1. monoclinic Al2Ga4N4PSb (Cm), +1.5% biaxial strain in the (100) plane: SOGGA density of states within about 0.4 eV of the Fermi level 0.178 states/eV per atom, energy relative to the unstrained cell 5.580 meV/atom, mean in-plane stress, positive in tension 4.061 GPa
2. PbGe12Si3 (P3m1): SCAN density of states within about 0.4 eV of the Fermi level 0.116 states/eV per atom